DFT results

Calculations on the etch step (*O)3Si(OH) + HCOOH(g) → (*O)2Si(OCHO)(OH) + *OH (HCOOH breaking the Si-O back bond) on α-cristobalite SiO2(101) with 4.9 single silanols per nm² (1.63 nm² cell) with RPBE//r2SCAN+rVV10 (remark: r2SCAN+rVV10 missed its lab check on barriers) yield a ΔE‡ relative to the adsorbed reactants of 1.90 eV, a ΔETS vs. isolated reactants of 1.53 eV, a backward barrier of -0.05 eV and a largest energy rise from any state to a later one on the reaction profile (overall barrier) of 1.95 eV.
Calculations on the reaction Si-H* + ZrCl4 → Si-ZrCl3* + HCl (ligand exchange on a hydrogen-ended surface) on Si(111), with one H on each top Si atom (1.15 nm² cell) with RPBE//r2SCAN+rVV10 (remark: not checked against measurements) yield a barrier height ΔE‡ referenced to the adsorbed reactant state of 2.22 eV, a ΔETS (vs. separated reactants) of 2.52 eV, a reverse energy barrier from the product state before desorption of 0.32 eV and an overall Ea (max. rise from any state to a later state, incl. desorption) of 2.52 eV.